Computed values

1T-HfS2 (space group #164)
functional: PET-MAD-S 1.6+D3(BJ) (machine-learned potential)
average volume per atom: 22.4 Å³/atom

hexagonal PtNi3 (space group #194)
functional: r²SCAN
average volume per atom: 12.0 Å³/atom

CaMgLa2Ga8 (space group P-4m2), 2 + 2 superlattice
functional: HSE12
average volume per atom: 21.2 Å³/atom

tetragonal LuKF4 (space group #123)
functional: r²SCAN
average volume per atom: 14.7 Å³/atom